When Mg2ScNb3N6 (C2/m) is calculated with r²SCAN, the Sc NQCC (absolute value) is 2.94 MHz and the highest-frequency Sc NQR line is 0.574 MHz. When LiCa2C3H (P4/mbm) is calculated with r²SCAN, the Ca NQCC (absolute value) is 2.21 MHz, the highest-frequency Ca NQR line is 0.451 MHz, the principal EFG component Vzz at the H site is 0.178 ×10²¹ V/m², the asymmetry parameter of the electric field gradient at H is 0.00, the H NQCC (absolute value) is 0.012 MHz and the highest-frequency H NQR line is 0.009 MHz. When CaZrCl6 (C2/m) is calculated with r²SCAN+rVV10, the Zr NQCC (absolute value) is 4.94 MHz and the highest-frequency Zr NQR line is 1.47 MHz. We ran r²SCAN on NiCu3 (P63/mmc) and found that its Cu NQCC (absolute value) is 3.47 MHz and its highest-frequency Cu NQR line is 1.90 MHz.